Computed values

| crystal | space group | system | functional | electron work function [eV] |
|---|---|---|---|---|
| Ti5Se4 | I4/m | (110) surface, top layer Se, then Ti | r2SCAN meta-GGA | 3.58 |
| VCr3Al2C2 | P3m1 | (10-11) surface, top layer Al, then Cr and C | r2SCAN meta-GGA | 4.40 |
| MnFeGe | P-3m1 | (10-11) surface, top layer Ge, then Fe | r2SCAN meta-GGA | 4.83 |
| BaMg2Pt2 | I4/mmm | (101) surface, top layer Ba, then Mg | r2SCAN meta-GGA | 2.04 |
| Hf2Cr2C3 | C2/m | (100) surface, top layer C, then Hf | r2SCAN meta-GGA | 5.07 |
| γ′-Fe4N | Pm-3m | (100) surface, ending in Fe2N over 2 Fe | r2SCAN meta-GGA | 4.20 |
| Sr3BiO6 | R-3 | (11-23) surface, top layer 2 O, then SrO | r2SCAN meta-GGA | 4.34 |
| Y2Cr2Si2C | C2/m | (100) surface, top layer Y, then C | r2SCAN meta-GGA | 2.50 |
| YZrAs2 | R-3m | (10-14) surface, ending in YZrAs2 over YZrAs2 | r2SCAN meta-GGA | 3.51 |
| Ba2Pd4AgSb3 | P-4m2 | (001) surface, top layer half a plane of Ba, then Sb | r2SCAN meta-GGA | 1.89 |
| Sr2NiO4 | Fd-3m | (311) surface, top layer O, then Sr | r2SCAN meta-GGA | 3.04 |
| Th2FeB10 | Pbam | (100) surface, top layer half a plane of B, then B and ThB2 | r2SCAN meta-GGA | 3.74 |
| La4IrPtAu2 | P2/m | (10-1) surface, top layer La2IrAu, then La | r2SCAN meta-GGA | 3.01 |
| Y5Mg24 | I-43m | (100) surface, ending in Y over 2 Mg | r2SCAN meta-GGA | 3.23 |
| Ni2Ta9S6 | P-62m | (21-30) surface, top layer S, then S (out of TaS), half a plane of Ta, 2 Ta (out of Ta2S), NiTa, Ta, S, S, Ni and TaS | r2SCAN meta-GGA | 3.93 |
| Ca2Pd3Al | R-3m | (10-11) surface, ending in Ca over Pd2Al | r2SCAN meta-GGA | 2.14 |
| Ca5Zn2In | I4/mcm | (101) surface, top layer half a plane of Ca, then Ca and Zn | r2SCAN meta-GGA | 2.75 |
| Ti4ON3 | Pm-3m | (100) surface, top layer Ti2ON, then Ti2N2 | r2SCAN meta-GGA | 2.46 |
| 1T-lithium vanadium disulfide | - | (01-11) surface, top layer S, then V | r2SCAN meta-GGA | 5.97 |
| Pt2ZrAl | P63/mmc | (10-11) surface, top layer half a plane of Al, then Zr | r2SCAN meta-GGA | 3.69 |
| ordered V2Ga0.5Al0.5N | P-6m2 | (10-11) surface, top layer Ga, then V and N | r2SCAN meta-GGA | 4.01 |
| Ta3S2 | Aem2 | (010) surface, top layer S, then Ta | r2SCAN meta-GGA | 4.91 |
| PdSn3 | Cmce | (110) surface, top layer 2 Sn, then Pd | r2SCAN meta-GGA | 4.26 |
| Ru4Al13 | C2/m | (40-1) surface, top layer 4 Al (out of Ru2Al9), then 2 Al, Al, Ru2Al5 (out of Ru2Al9) and Al | r2SCAN meta-GGA | 4.15 |